Calculated properties

formula	symmetry	system	method	remark	result
exchange reaction GeCl4(g) + SiH3N(CH3)2(g) → GeCl3N(CH3)2(g) + SiH3Cl(g)	-	-	CCSD(T)//ωB97X-D3(BJ)	not checked against measurements; part of the path wasn't followed, so the barrier may be higher; its basis overbinds saddles with such heavy atoms, so the barrier is probably too low	enthalpy of activation at 298 K (singlet pathway, from separated reactants) 52.4 kJ mol⁻¹
OH-terminated amorphous SiO2 (4.1 OH nm⁻²)	-	Si atom (in C4H12NSi; bonded to 2 H and N, and to O of the surface) of the adsorbed product of the step O-H* + SiH2(NHtBu)2 → O-SiH2(NHtBu)* + tBuNH2, surface coverage 0.69 nm⁻²	PBEsol ΔSCF on r2SCAN+rVV10 geometries	its lab check passed, but had no case like this; one small patch, and a learned potential made the glass; the surface is metastable, as it has a lower form; the product may have lower forms	EB(Si 2p3/2) (adsorbate-free surface E_vac = 0, calibrated to one experimental line) 107.34 eV; ΔEB(Si 2p3/2) relative to the substrate line -1.24 eV
Si	No. 227	shear plane (111), shear direction [11-2], constant isotropic confining pressure 4 GPa, all other stresses relaxed, stress and strain zeroed after pressurization	r²SCAN	-	shear stress based on instantaneous area at a shear strain γ of 21% 7.88 GPa; shear stress based on instantaneous area at a shear strain γ of 24.5% 8.21 GPa; shear stress based on instantaneous area at a shear strain γ of 28% 8.52 GPa; shear stress based on instantaneous area at a shear strain γ of 31.5% 8.54 GPa; shear stress based on instantaneous area at a shear strain γ of 35% 8.53 GPa; shear stress based on instantaneous area at a shear strain γ of 38.5% 8.42 GPa
C54-TiSi2(111) slab with one Ir atom substituted at the Ti site 1.8 Å below its Si-terminated surface	-	axes chosen so that a < b < c	BEEF-vdW on rescaled rev-vdW-DF2 geometries	the same calculation in rev-vdW-DF2 missed its lab check on pure metals; the clean surface is partly reconstructed	Ir_Ti defect formation energy with chemical potentials from solid Ir and solid Ti 0.79 eV; ΔE_seg (this site minus the equivalent site at 4.7 Å depth) -0.14 eV